low-density amorphous InGaZnO4 (4.75 g/cm³), O atom (bonded to 1 In, 1 Ga and 1 Zn; 3.59 Å from the defect) at interstitial H (charge +1; as a hydroxyl; nearest metals Zn at 2.4 Å, Zn at 2.4 Å, Ga at 2.7 Å, In at 2.9 Å and Zn at 3.4 Å)
functional: r2SCAN
remark: not checked against measurements; a learned potential made the glass; without the cell's charged background, about 0.2 eV higher per unit of positive charge; with the core hole its sign may differ
initial-state O 1s binding energy relative to the average for oxygen in the defect-free film: -0.34 eV
initial-state ΔBE(O 1s) vs. the same atom without the defect: 0.15 eV